bare Cu(111), CF3COOH adsorbed, 0.88 nm² cell, gas at 10 Pa by transition-state theory on r2SCAN+rVV10 → log10(θ) at adsorption-desorption equilibrium for the intact molecule, 250 °C, reactions ignored -7.5
Si-O bond breaking by H3PO4 in the water-solvated Si(CH3)2(OH)-OH cluster model of a low-permittivity organosilicate, 1 M etchant, +3 explicit H2O, direct reaction, no adduct formed by LC-ωPBE-D3(BJ)/SMD//B3LYP-D4 (remark: this method missed its lab check) → Gibbs energy change ΔG for forming the prereaction complex from the separated reactants at 25 °C 12.9 kJ/mol, relative free energy of the TS (Si-O formation, Si-O cleavage and 2 H transfers, separated reactants = 0, 25 °C) 93.3 kJ/mol, relative free energy of the product complex (PC) at 25 °C, with the sum of the isolated reactants set to zero 2.8 kJ/mol
Si (Fd-3m) with As on 3.12% of the Si sites (1.5×10²¹ cm⁻³), periodic array of neutral dopants, at the undoped r2SCAN lattice, no spin-orbit coupling by TASK on r2SCAN geometries (remark: not checked against measurements) → E_V(doped) − E_V(undoped) with the host cores aligned -0.109 eV, unfolded spectral weight of the valence band maximum 98 %, arsenic character of the valence band edge 3.2 %, ΔE_CBM (doped minus undoped, host cores aligned) -0.140 eV, spectral weight retained by the conduction band edge 91 %, As share of the CB edge 7.5 %
CCHCHC on Rh(111) with 3.0 preadsorbed I atoms per nm², slab area 1.01 × 10⁻¹⁴ cm² per cell by RPBE//rev-vdW-DF2 (remark: the same calculation in rev-vdW-DF2 missed its lab check on clean surfaces) → ΔE_form (ref. CH4(g) and H2(g)) 5.67 eV, E_ads − E_ads(clean surface), positive if weaker 0.26 eV
anatase TiO2 supercell of 8 formula units with 1 Y substituting for Ti and 1 F for O, lowest-energy configuration found, zero stress, space group P1, axes of the ideal anatase cell with a ≤ b by PBEsol (remark: not checked against measurements; functionals give different space groups) → unit cell parameter a 3.776 Å, length of lattice vector b 3.816 Å, c 10.023 Å, cell volume per formula unit 36.10 Å³, largest deviation of α, β or γ from 90° 0.5 deg
amorphous In2O3, O atom (bonded to 4 In; 3.05 Å from the defect) at an O vacancy holding two H (charge +2; as one H on metal and a hydroxyl; the missing O was bonded to 4 In; nearest metals In at 2.0 Å, In at 2.1 Å, In at 2.7 Å, In at 2.8 Å and In at 3.8 Å) by r²SCAN (remark: not checked against measurements; a learned potential made the glass; without the cell's charged background, about 0.2 eV higher per unit of positive charge; with the core hole its sign may differ) → initial-state contribution to the O 1s binding energy shift from the average over O atoms in the defect-free film 0.39 eV, change in the atom's initial-state O 1s binding energy on introducing the defect 0.14 eV
Si(100)-(2×1):H with one H per dimer atom, reaction Mo(MeCp)(CO)2(NO) → Mo(MeCp)(CO)(NO)* + CO (Mo(MeCp)(CO)2(NO) = dicarbonyl(methylcyclopentadienyl)(nitrosyl)molybdenum), 1.18 nm² of surface per supercell by rev-vdW-DF2//r2SCAN+rVV10 (remark: r2SCAN+rVV10 missed its lab check on barriers) → reaction barrier from the adsorbed state 1.49 eV, E_TS relative to the separated reactants 0.96 eV
monoclinic (P21/c) ZrO2 with Ta on 12.5% of the cation sites and N on 6.25% of the anion sites, stress-free, one quasi-random Zr28Ta4O60N4 cell by r²SCAN → average low-frequency dielectric constant at constant strain 21.5, lowest principal clamped static permittivity ε^S 17.3, intermediate principal static dielectric constant (strain-clamped) 23.1, largest principal static relative permittivity ε^S 23.9